Computed values

[GGA-PBEsol] CoNiB₂ (Amm2, orthorhombic), +1.5% biaxial strain in the (001) plane: a = 3.018 angstrom, lattice constant b = 2.918 angstrom, c = 7.126 angstrom, volumetric mass density = 7.371 g/cm^3, mean nearest-neighbor separation = 1.925 angstrom, shortest bond length from B to its first coordination sphere = 1.812 angstrom
[GGA-PBEsol] ScCdInO4 (R3m): a = 3.492 angstrom, c = 27.33 angstrom, volumetric mass density = 5.803 g/cm^3, mean nearest-neighbor separation = 2.108 angstrom, shortest bond length from O to its first coordination sphere = 2.036 angstrom, longest O bond length in the first coordination shell = 2.255 angstrom
[GGA-PBE] GeSi2O6 (C222), -0.8% uniaxial strain along [001]: a = 5.182 angstrom, lattice constant b = 9.140 angstrom, c = 5.653 angstrom, volumetric mass density = 2.788 g/cm^3, mean nearest-neighbor separation = 1.637 angstrom, shortest bond length from O to its first coordination sphere = 1.620 angstrom
[GGA-PBEsol] Hf₄CN₂ (F222, orthorhombic): a = 6.383 angstrom, lattice constant b = 6.384 angstrom, c = 9.106 angstrom, volumetric mass density = 13.50 g/cm^3, mean nearest-neighbor separation = 2.220 angstrom
[GGA-PBEsol] HfWO₅ (Pmn2₁, orthorhombic), +0.5% biaxial strain in the (010) plane: a = 3.854 angstrom, lattice constant b = 3.893 angstrom, c = 13.28 angstrom, volumetric mass density = 7.375 g/cm^3, mean nearest-neighbor separation = 1.896 angstrom, shortest bond length from Hf to its first coordination sphere = 1.964 angstrom
[r²SCAN] VReS₄, 2D sheet: a = 3.123 angstrom, lattice constant b = 5.430 angstrom, mean nearest-neighbor separation = 2.346 angstrom, thickness between the outermost atoms = 3.035 angstrom
[GGA-PBE] LiBe₂PbGe (P4/nmm, tetragonal): a = 3.914 angstrom, c = 11.12 angstrom, volumetric mass density = 5.946 g/cm^3, mean nearest-neighbor separation = 2.561 angstrom
[r²SCAN] HfTi4N5 (I4/m), +3% uniaxial strain along [001]: a = 6.773 angstrom, c = 4.444 angstrom, volumetric mass density = 7.167 g/cm^3, mean nearest-neighbor separation = 2.101 angstrom, shortest bond length from Ti to its first coordination sphere = 2.087 angstrom, longest Ti bond length in the first coordination shell = 2.222 angstrom
[GGA-PBE] MgCd₂HgSe₄ (Pmm2, orthorhombic), -1.5% uniaxial strain along [010]: a = 4.369 angstrom, lattice constant b = 8.573 angstrom, c = 6.223 angstrom, volumetric mass density = 5.454 g/cm^3, mean nearest-neighbor separation = 2.639 angstrom, shortest bond length from Hg to its first coordination sphere = 2.704 angstrom
[r²SCAN] ZrMoC₂ (P4/mmm, tetragonal), +0.75% biaxial strain in the (001) plane: a = 3.236 angstrom, c = 4.478 angstrom, volumetric mass density = 7.480 g/cm^3, mean nearest-neighbor separation = 2.239 angstrom, shortest bond length from C to its first coordination sphere = 2.239 angstrom, longest C bond length in the first coordination shell = 2.288 angstrom
[GGA-PBEsol] In₃Al₃PAs₅ (Cm, monoclinic), -1.5% uniaxial strain along [001]: a = 18.11 angstrom, lattice constant b = 4.140 angstrom, c = 8.135 angstrom, volumetric mass density = 4.643 g/cm^3, mean nearest-neighbor separation = 2.482 angstrom, shortest bond length from In to its first coordination sphere = 2.563 angstrom
[r²SCAN] SnSi₄CGe₄ (Imm2, orthorhombic): a = 3.805 angstrom, lattice constant b = 3.863 angstrom, c = 27.30 angstrom, volumetric mass density = 4.416 g/cm^3, mean nearest-neighbor separation = 2.308 angstrom